Computed values

SbPSe3 (R3m, no. 160) | r2SCAN+rVV10 with independent particles and HSE06's gap, at long wavelengths | long-wavelength birefringence in the independent-particle approximation: 0.793 | n(0) (IPA): 5.59
CuNaS (Cmcm, no. 63) | r2SCAN+rVV10 with independent particles and HSE06's gap, at long wavelengths | long-wavelength birefringence in the independent-particle approximation: 0.858 | n(0) (IPA): 2.32
TaHg6Te4F9 (R3, no. 146) | r2SCAN with independent particles and HSE06's gap, at long wavelengths | long-wavelength birefringence in the independent-particle approximation: 0.009 | n(0) (IPA): 1.99
Mo3Mg2O8 (P63mc, no. 186) | r2SCAN with independent particles and HSE06's gap, at long wavelengths | long-wavelength birefringence in the independent-particle approximation: 0.537 | n(0) (IPA): 2.50